First-principles data

We ran RPBE//rev-vdW-DF2 on the reaction 3 Mo(s) + SiH4(g) → Mo3Si(s) + 2 H2(g) (remark: not checked against measurements) and found that its ΔE_el for the reaction is -1.24 eV, its reaction free energy at 200 °C with each gas at 1 bar is -1.74 eV, its reaction free energy at 300 °C with each gas at 1 bar is -1.83 eV and its reaction free energy at 400 °C with each gas at 1 bar is -1.93 eV.
We ran rev-vdW-DF2 on the reaction Ru(acac)3(g) + 12 O2(g) → Ru(s) + 15 CO2(g) + 21/2 H2(g) (acac: acetylacetonate) (remark: this method missed its lab check, putting depositions too far uphill) and found that its ΔE_el for the reaction is -45.52 eV, its reaction free energy at 200 °C with each gas at 1 bar is -54.44 eV, its reaction free energy at 300 °C with each gas at 1 bar is -55.93 eV and its reaction free energy at 400 °C with each gas at 1 bar is -57.45 eV.
We ran rev-vdW-DF2 on the reaction MoO2I2(g) + 2/3 NH3(g) → Mo(s) + 1/3 N2(g) + O2(g) + 2 HI(g) (remark: this method missed its lab check, putting depositions too far uphill) and found that its ΔE_el for the reaction is 5.99 eV, its reaction free energy at 200 °C with each gas at 1 bar is 4.71 eV, its reaction free energy at 300 °C with each gas at 1 bar is 4.50 eV and its reaction free energy at 400 °C with each gas at 1 bar is 4.29 eV.
When the reaction 6 Al(CH3CH(CH2)CH3)3(g) + Ru(tmm)(CO)3(g) → RuAl6(s) + 7 CH3CH(CH3)CH3(g) + 12 CH3C(CH2)CH3(g) + 3 CO(g) + H2(g) (tmm: trimethylenemethane) is calculated with r2SCAN+rVV10//rev-vdW-DF2 (remark: this method missed its lab check, putting depositions too far uphill), the ΔE_el for the reaction is 2.17 eV, the reaction free energy at 200 °C with each gas at 1 bar is -10.26 eV, the reaction free energy at 300 °C with each gas at 1 bar is -12.65 eV and the reaction free energy at 400 °C with each gas at 1 bar is -15.01 eV.
When the reaction IrCp(CO)2(g) + 5/12 O2(g) → Ir(s) + 5/6 CpH(g) + 17/6 CO(g) is calculated with r2SCAN+rVV10//rev-vdW-DF2 (remark: this method missed its lab check, putting depositions too far uphill), the ΔE_el for the reaction is 0.64 eV, the reaction free energy at 200 °C with each gas at 1 bar is -1.12 eV, the reaction free energy at 300 °C with each gas at 1 bar is -1.45 eV and the reaction free energy at 400 °C with each gas at 1 bar is -1.77 eV.
We ran rev-vdW-DF2 on the reaction Rh(EtCp)(cod)(g) + 15/2 N2H4(g) → Rh(s) + 15 HCN(g) + 18 H2(g) (cod: 1,5-cyclooctadiene) (remark: this method missed its lab check, putting depositions too far uphill) and found that its ΔE_el for the reaction is 18.93 eV, its reaction free energy at 200 °C with each gas at 1 bar is -2.66 eV, its reaction free energy at 300 °C with each gas at 1 bar is -6.14 eV and its reaction free energy at 400 °C with each gas at 1 bar is -9.66 eV.
We ran rev-vdW-DF2 on the reaction TiCl4(g) + 13/3 Al(CH3)3(g) + 13/2 H2(g) → Al3Ti(s) + 4/3 AlCl3(g) + 13 CH4(g) (remark: this method missed its lab check, putting depositions too far uphill) and found that its ΔE_el for the reaction is -9.52 eV, its reaction free energy at 200 °C with each gas at 1 bar is -8.63 eV, its reaction free energy at 300 °C with each gas at 1 bar is -8.67 eV and its reaction free energy at 400 °C with each gas at 1 bar is -8.67 eV.
When the reaction Mo(CO)6(g) + 2 SiH2I2(g) → MoSi2(s) + 6 CO(g) + 4 HI(g) is calculated with RPBE//rev-vdW-DF2 (remark: this method missed its lab check, putting depositions too far uphill), the ΔE_el for the reaction is 5.60 eV, the reaction free energy at 200 °C with each gas at 1 bar is 0.66 eV, the reaction free energy at 300 °C with each gas at 1 bar is -0.27 eV and the reaction free energy at 400 °C with each gas at 1 bar is -1.19 eV.
We ran RPBE//rev-vdW-DF2 on the reaction Ru(EtCp)2(g) + 1/3 Si3H8(g) → RuSi(s) + 2 cyclo[C(CHCH3)CHCHCHCH](g) + 7/3 H2(g) (remark: this method missed its lab check, putting depositions too far uphill) and found that its ΔE_el for the reaction is 0.79 eV, its reaction free energy at 200 °C with each gas at 1 bar is -1.63 eV, its reaction free energy at 300 °C with each gas at 1 bar is -2.06 eV and its reaction free energy at 400 °C with each gas at 1 bar is -2.49 eV.
We ran optB88-vdW//rev-vdW-DF2 on the reaction 39 NiSi(s) + Ni(iPr-dad)2(g) → 20 Ni2Si(s) + Si3N4(s) + 16 SiC(s) + 16 H2(g) (iPr-dad: 1,4-diisopropyl-1,4-diazabutadiene) (remark: this method missed its lab check, putting depositions too far uphill) and found that its ΔE_el for the reaction is -8.48 eV, its reaction free energy at 200 °C with each gas at 1 bar is -19.70 eV, its reaction free energy at 300 °C with each gas at 1 bar is -21.35 eV and its reaction free energy at 400 °C with each gas at 1 bar is -22.97 eV.
When the reaction 2 Ni(tmeda)Cl2(g) + 4 SiHCl3(g) → Ni2Si(s) + 2 tmeda(g) + 3 SiCl4(g) + 4 HCl(g) (tmeda: tetramethylethylenediamine) is calculated with r2SCAN+rVV10//rev-vdW-DF2 (remark: this method missed its lab check, putting depositions too far uphill), the ΔE_el for the reaction is 1.21 eV, the reaction free energy at 200 °C with each gas at 1 bar is -1.08 eV, the reaction free energy at 300 °C with each gas at 1 bar is -1.49 eV and the reaction free energy at 400 °C with each gas at 1 bar is -1.91 eV.
When the reaction 1/2 [NiCl2]2(g) + 1/2 Si3H8(g) → NiSi(s) + 1/2 SiCl4(g) + 2 H2(g) is calculated with optB88-vdW//rev-vdW-DF2 (remark: this method missed its lab check, putting depositions too far uphill), the ΔE_el for the reaction is -3.51 eV, the reaction free energy at 200 °C with each gas at 1 bar is -4.01 eV, the reaction free energy at 300 °C with each gas at 1 bar is -4.10 eV and the reaction free energy at 400 °C with each gas at 1 bar is -4.19 eV.
When the reaction 3 PtSi(s) + Pt(CH3)2(CO)2(g) → 2 Pt2Si(s) + SiO2(s) + 5/2 C(s) + 3/2 CH4(g) is calculated with optB88-vdW//rev-vdW-DF2 (remark: this method missed its lab check, putting depositions too far uphill), the ΔE_el for the reaction is -8.12 eV, the reaction free energy at 200 °C with each gas at 1 bar is -7.62 eV, the reaction free energy at 300 °C with each gas at 1 bar is -7.52 eV and the reaction free energy at 400 °C with each gas at 1 bar is -7.42 eV.
When the reaction 2 Ru(chd)(CO)3(g) + Si3H8(g) → Ru2Si3(s) + 2 C6H6(g) + 6 CO(g) + 6 H2(g) (chd: 1,3-cyclohexadiene) is calculated with rev-vdW-DF2 (remark: this method missed its lab check, putting depositions too far uphill), the ΔE_el for the reaction is 1.45 eV, the reaction free energy at 200 °C with each gas at 1 bar is -6.07 eV, the reaction free energy at 300 °C with each gas at 1 bar is -7.43 eV and the reaction free energy at 400 °C with each gas at 1 bar is -8.79 eV.
We ran r2SCAN+rVV10//rev-vdW-DF2 on the reaction TiI4(g) + 8 SiH3Cl(g) → TiSi2(s) + 4 SiCl2(g) + 2 SiI2(g) + 12 H2(g) (remark: this method missed its lab check, putting depositions too far uphill) and found that its ΔE_el for the reaction is 9.76 eV, its reaction free energy at 200 °C with each gas at 1 bar is 3.87 eV, its reaction free energy at 300 °C with each gas at 1 bar is 2.78 eV and its reaction free energy at 400 °C with each gas at 1 bar is 1.68 eV.
When the reaction 2 Co(tmeda)Cl2(g) + SiHCl3(g) + 3 H2(g) → Co2Si(s) + 2 tmeda(g) + 7 HCl(g) (tmeda: tetramethylethylenediamine) is calculated with rev-vdW-DF2 (remark: this method missed its lab check, putting depositions too far uphill), the ΔE_el for the reaction is 2.07 eV, the reaction free energy at 200 °C with each gas at 1 bar is -0.13 eV, the reaction free energy at 300 °C with each gas at 1 bar is -0.55 eV and the reaction free energy at 400 °C with each gas at 1 bar is -0.97 eV.
When the reaction Co(CH2CHCH2)(CO)3(g) + Al(C2H5)3(g) → CoAl(s) + 9/2 C2H4(g) + 3 CO(g) + H2(g) is calculated with r2SCAN+rVV10//rev-vdW-DF2 (remark: this method missed its lab check, putting depositions too far uphill), the ΔE_el for the reaction is 4.61 eV, the reaction free energy at 200 °C with each gas at 1 bar is -0.15 eV, the reaction free energy at 300 °C with each gas at 1 bar is -1.02 eV and the reaction free energy at 400 °C with each gas at 1 bar is -1.88 eV.
We ran RPBE//rev-vdW-DF2 on the reaction 10 Mo(s) + (CH3)3CNH2(g) → 4 Mo2C(s) + Mo2N(s) + 11/2 H2(g) (remark: not checked against measurements) and found that its ΔE_el for the reaction is 0.59 eV, its reaction free energy at 200 °C with each gas at 1 bar is -3.14 eV, its reaction free energy at 300 °C with each gas at 1 bar is -3.65 eV and its reaction free energy at 400 °C with each gas at 1 bar is -4.18 eV.
We ran r2SCAN+rVV10//rev-vdW-DF2 on the reaction TaCl5(g) + 9 SiH2I2(g) → TaSi2(s) + 9/2 SiI4(g) + 5/2 SiCl2(g) + 9 H2(g) (remark: this method missed its lab check, putting depositions too far uphill) and found that its ΔE_el for the reaction is 2.81 eV, its reaction free energy at 200 °C with each gas at 1 bar is -0.23 eV, its reaction free energy at 300 °C with each gas at 1 bar is -0.78 eV and its reaction free energy at 400 °C with each gas at 1 bar is -1.35 eV.
We ran optB88-vdW//rev-vdW-DF2 on the reaction 11/3 TiSi2(s) + Ti(CH3)2Cp2(g) → 22/3 SiC(s) + 14/3 TiC(s) + 8 H2(g) (remark: this method missed its lab check, putting depositions too far uphill) and found that its ΔE_el for the reaction is -7.34 eV, its reaction free energy at 200 °C with each gas at 1 bar is -12.25 eV, its reaction free energy at 300 °C with each gas at 1 bar is -12.91 eV and its reaction free energy at 400 °C with each gas at 1 bar is -13.58 eV.
When the reaction Ir(s) + O2(g) → IrO2(s) is calculated with optB88-vdW//rev-vdW-DF2 (remark: not checked against measurements), the ΔE_el for the reaction is -3.06 eV, the reaction free energy at 200 °C with each gas at 1 bar is -2.06 eV, the reaction free energy at 300 °C with each gas at 1 bar is -1.87 eV and the reaction free energy at 400 °C with each gas at 1 bar is -1.67 eV.